First-principles data

At the r2SCAN on r2SCAN+rVV10 geometries level, a C atom (bonded to 3 H and Si; one of 6 alike) of intact adsorbed SiMe3(NHSiMe3) on pristine Ru(0001) (surface coverage 0.99 nm⁻²) (remark: at best metastable, as a reacted form is lower) shows a net Bader charge of the carbon atom in the ground state of -0.68 e and a max–min spread in initial-state C 1s chemical shifts among like atoms of 0.61 eV.
According to r2SCAN on r2SCAN+rVV10 geometries, a C atom (in C2H6In; bonded to 3 H and In; one of 2 alike) of reacted InMe3 (split into C2H6In (on O) and CH3 (on Si)) on CH<sub>3</sub>-functionalized a-SiO<sub>2</sub> with 4.1 Si-CH<sub>3</sub> sites per nm² (surface coverage 0.69 nm⁻²) (remark: one small patch, and a learned potential made the glass; other products may be lower) has a net Bader charge of the carbon atom in the ground state of -0.35 e, a C Bader charge (core-hole state, incl. hole charge) of -1.20 e and an adsorbate Bader electron gain in the core-hole state (overstates charge transfer) of 0.11.
According to r2SCAN on r2SCAN+rVV10 geometries, a C atom (bonded to O and 2 C; C-O 1.25 Å, C-C 1.39 to 1.54 Å) of intact adsorbed hexafluoroacetylacetone (enol) on a-Al<sub>2</sub>O<sub>3</sub> functionalized with OH at 7.2 groups/nm² (surface coverage 0.90 nm⁻²) (remark: one small patch, and a learned potential made the glass; the surface is metastable, as it has a lower form; less sure, as electrons probably drifted into a level that the hole pulls down) has a C Bader charge (core-hole state, incl. hole charge) of -0.27 e and an adsorbate Bader electron gain in the core-hole state (overstates charge transfer) of 0.32.
According to r2SCAN on r2SCAN+rVV10 geometries, a C atom (bonded to H and 2 O) of intact adsorbed HCOOH on fluorinated monoclinic HfO2(-111), with 18.3 F per nm² (coverage 0.76 per nm²) (remark: the surface is metastable, as it has a lower form; a bond of the surface opens) has a net Bader charge of the carbon atom in the ground state of 1.66 e.